amorphous oxide of Ga and Zn in the atomic ratio 1:1, Ga atom (bonded to 4 O; 3.86 Å from the defect) at an O vacancy (charge +2; the missing O was bonded to 1 Ga and 3 Zn; nearest metals Ga at 2.1 Å, Zn at 2.7 Å, Zn at 2.8 Å, Zn at 2.9 Å and Ga at 3.2 Å) by r2SCAN meta-GGA (remark: such values missed their lab check; a learned potential made the glass; includes a lasting rearrangement of the glass) => quadrupole coupling C_Q of ⁷¹Ga -12.9 MHz, field-gradient asymmetry η 0.79
a-Ga2O3, Ga atom (bonded to 4 O; 3.31 Å from the defect) at interstitial H (charge -1; as a hydroxyl; nearest metals Ga at 2.4 Å, Ga at 2.4 Å, Ga at 2.9 Å, Ga at 3.3 Å and Ga at 3.4 Å) by LAK on r²SCAN geometries (remark: such values missed their lab check; a learned potential made the glass; metals trap two of the electrons; includes a lasting rearrangement of the glass) => quadrupole coupling C_Q of ⁷¹Ga 9.7 MHz
amorphous oxide of In and Ga in the atomic ratio 1:5, Ga atom (bonded to 4 O at 1.82 to 1.90 Å), defect-free, quenched sample 3 by LAK on r²SCAN geometries (remark: such values missed their lab check; a learned potential made the glass) => quadrupole coupling C_Q of ⁷¹Ga 10.8 MHz
amorphous oxide of Ga and Zn in the atomic ratio 1:2, Ga atom (bonded to 4 O; 3.30 Å from the defect) at an O vacancy holding two H (charge 0; as two H on metals; the missing O was bonded to 2 Ga and 1 Zn; nearest metals Zn at 1.7 Å, Ga at 2.3 Å, Ga at 2.3 Å, Zn at 3.4 Å and Ga at 3.4 Å) by r2SCAN meta-GGA (remark: such values missed their lab check; a learned potential made the glass) => quadrupole coupling C_Q of ⁷¹Ga 10.5 MHz, field-gradient asymmetry η 0.05